DFT results

With r2SCAN+rVV10, we obtain for Y<sub>3</sub>SiTe<sub>2</sub> in Immm a shear modulus of 42 GPa and an E of 105 GPa.
With r2SCAN+rVV10, for the best-conducting or the mean polarisation, we obtain for ScMg<sub>2</sub>Sn in I4/mmm a ħω_p of the lowest plasmon (most conductive polarisation or polarisation average) of 13.16 eV.
With r²SCAN, we obtain for Ba<sub>3</sub>Lu<sub>2</sub>O<sub>6</sub> in P4<sub>2</sub>/ncm a bulk modulus B of 95 GPa.
Calculations on Pr<sub>2</sub>Ir<sub>3</sub>Si<sub>5</sub> in Ibam with r²SCAN yield a room-temperature resistivity of 91.5 μΩ-cm.
With r2SCAN+rVV10, we obtain for lanthanum fluorosulfide (LaSF) in P4/nmm a maximum acousto-optical figure of merit n⁶p²/(ρv³) for longitudinal sound waves of 6.54 10⁻¹⁵ s³/kg, a highest value of the Brillouin figure n⁷p²/(ρv) of 198.9 10⁻⁹ m² s/kg, a pressure derivative of the average refractive index (dn/dP) of 3.75 10⁻³ per GPa and a maximum stress-optic coefficient of 12.3 per TPa.
With r²SCAN, we obtain for MgIrO<sub>4</sub> in P2/c a shear modulus of 79 GPa and an E of 201 GPa.
With the Boltzmann equation for a metal (on r2SCAN's electron-phonon coupling, with PBEsol's spin-orbit correction), we obtain for Sc2SbSe in Pmmn an electron λ<sub>mfp</sub> (300 K, r2SCAN, any SOC correction applied) of 8.9 nm, an intrinsic (phonon-limited) resistivity ρ<sub>e</sub>-ph at T = 300 K (r²SCAN plus SOC correction, if any) of 25.00 μΩ-cm, a r2SCAN square-wire resistivity ρ (w = 8 nm, T = 300 K, any SOC correction included) of 31.7 μΩ-cm, a Drude relaxation time at 300 K of 18.1 fs, a resistivity anisotropy ρ<sub>max</sub>/ρ<sub>min</sub> (r2SCAN, with any spin-orbit correction) of 1.94 and a r2SCAN electron-phonon resistivity at 300 K in the lowest-resistivity direction, including any SOC correction of 17.76 μΩ-cm.
With r²SCAN, we obtain for PaCF in R-3m a volume of 14.7 Å³/atom.